Mo3 Se4 Te2 (space group #156), under 1 GPa / rev-vdW-DF2 / atomic volume: 22.3 Å³/atom
In3 O6 Sc1 (space group #148) / DFT (r2SCAN) / atomic volume: 12.9 Å³/atom
Pb2 Sn2 Te5 Zn1 (space group #160) / hybrid DFT (HSE06) / calculated E_gap: 0.00 eV
orthorhombic Ti3Sn, ε_biax = -4.5% in the (001) plane / OFR2 / atomic volume: 16.4 Å³/atom